{"formula": "non-crystalline In-Zn oxide of metal composition In:Zn = 1:3", "case": "Zn atom (neighbours O at 1.90, 1.95, 2.03 and 2.14 Å; H at 2.02 Å; nearest metal Zn at 2.83 Å; 2.02 Å from the defect) at interstitial H (charge 0; as H on metal; nearest metals Zn at 1.7 Å, Zn at 2.0 Å, Zn at 2.0 Å, Zn at 2.7 Å and Zn at 3.1 Å)", "xc": "r2SCAN", "remark": "a learned potential made the glass; the structure isn't a minimum in HSE06; this form is never the stable one in HSE06", "s-orbital spin population in the atom's PAW sphere [electrons]": -0.005, "p-orbital spin population in the atom's PAW sphere [electrons]": -0.005, "local d spin magnetization in the PAW sphere [electrons]": 0.018}
{"formula": "MeCHO adsorbed on amorphous Al2O3 with 7.2 OH per nm²", "case": "coverage 0.90 per nm², reacted: 1 of its C on 1 O, its O on 2 Al, H2O came loose from the slab, and in the surface 2 Al-O and 1 O-H bonds opened and 1 O-H bond formed", "xc": "RPBE-D3//r2SCAN+rVV10", "remark": "not checked against measurements; one small patch, and a learned potential made the glass; the surface is metastable, as it has a lower form; other products may be lower", "adsorption energy with surface reaction, referenced to the gas-phase molecule (exothermic negative) [eV]": -0.90}